Computed values

Compound	Symmetry	Case	Method	Computed VBM–CBM gap [eV]	lab value
Ba2WTeO8	I-4, No. 82	-	HSE06@PBE	5.00	-
HgMgSe2	P3m1, No. 156	-	PBE0	1.22	-
BaSrHf2O6	P4/mmm, No. 123	-	PBE0	5.96	-
ZrTi3Si2Ge2	Pm, No. 6	-1% (001) biaxial strain	PBEsol	0.00	-
chalcopyrite CdSiAs2	-	+4.5% equibiaxial strain in (001), other strain components zero	PBE	0.00	unstrained CdSiAs2 (chalcopyrite, I-42d): band gap 1.55 eV (298 K, direct)
Rb2K3Cl5	C2/m, No. 12	+2% equibiaxial strain in (001), other strain components zero	PBE0@PBE	7.04	-
CdZnS2	P3m1	+3% biaxial strain in the (10-10) plane, other dimensions held	vdW-DF-C09	1.09	-
SnGe2Te3	P4/mmm	at 8 GPa	HSE06	0.00	-